DFT results

cobalt disilicide in Fm3̄m, cubic, added C atom, on a Co site, having kicked out the Co atom by r²SCAN + defect scattering theory (remark: not checked against measurements; less reliable, as a host atom has left its site; another form may be the real one; probably only metastable against splitting into two defects) → residual resistivity in the dilute limit 20.6 μΩ cm per at.%